Q: What does DFT-r2SCAN give for the recoil ejection of H from the surface of (110) surface of tungsten, initially bare, with 3.5 hydrogen atoms added per square nanometer (topmost H, bonded to 3 W atoms of the slab, initial velocity along the outward normal, 0.85 nm² supercell, T = 0 K) (remark: this method missed its lab check on differences between elements' cohesive energies)?
A: The frozen-atom removal energy (to take neutral H far away with every atom frozen) is 3.23 eV.